First-principles data

Co$_{4}$Sb$_{3}$AsS$_{4}$ (space group P1) by optB88-vdW+U (remark: doubtful: it includes the strain energy of another functional's geometry) -> excess enthalpy over a mechanical mixture of Pca21 CoAsS and Pca21 CoSbS 13.28 meV atom⁻¹
Co$_{4}$SbAs$_{3}$S$_{4}$ (space group P1) by r2SCAN+rVV10 -> excess enthalpy over a mechanical mixture of Pca21 CoAsS and Pca21 CoSbS 20.34 meV atom⁻¹